rSCAN gives Pb₃SnSe₂Te₂ (Pmmm) a calculated band gap of 0.00 eV. HSE06@PBE predicts that a sheet of GeBiSbTe4 (+3% uniaxial strain along a shortest lattice vector, other dimensions held) has a calculated band gap of 0.58 eV. DFT (PBEsol) gives Mg4PbSi (R3m) (on the lattice of In4PbSi) a calculated band gap of 0.00 eV. HSEsol predicts that ZrSi₃O₈ (Cmmm) (cell parameters taken from GeSi₃O₈) has a calculated band gap of 4.97 eV. HSE06 hybrid DFT predicts that InGa₂NAs₂ (P3m1) has a calculated band gap of 0.00 eV. LAK gives hexagonal silver(I) oxide (+4.5% (0001) biaxial strain, out-of-plane dimension fixed) a calculated band gap of 0.00 eV. Experiment gives unstrained Ag2O (Pn-3m) a band gap of 1.2 eV. DFT (PBE) gives GePbCSn (P-4m2) (under biaxial strain of -2.4% in the (001) plane) a calculated band gap of 0.00 eV. GW (G0W0@PBE) predicts that HfPtS₂Se₂ (Pm) ([010]–[100] shear strain: +2.25%) has a calculated band gap of 1.07 eV. DFT (PBE) predicts that an ultrathin sheet of HfS₂ (hafnium disulphide) has a calculated band gap of 1.31 eV. PW91 predicts that In₂AgCuCl₈ (P-4) (cell parameters taken from Sc₂AgCuCl₈) has a calculated band gap of 1.07 eV. r2SCAN meta-GGA gives Sr2HfZrO6 (I4/m) (-0.8% biaxial strain in the (001) plane) a calculated band gap of 4.49 eV. SCAN predicts that α-tungsten has a calculated band gap of 0.00 eV. As measured, it has a band gap of 0 eV (a metal, no gap).